Calculated properties

When the reaction Ni(CH3CH(CH3)NCHCHNC(CH3)CH3)(iPr-dad)* → Ni(iPr-dad)* + CH3CH(CH3)NCHCHNC(CH3)CH3* on Ni(111) (iPr-dad: 1,4-diisopropyl-1,4-diazabutadiene) is calculated with optB88-vdW//rev-vdW-DF2 (remark: the same calculation in rev-vdW-DF2 missed its lab check; close to its periodic image, so may depend on the cell's size; the saddle has no imaginary mode on a rigid slab), the intrinsic activation energy of the surface step, from the adsorbed reactant is 1.09 eV.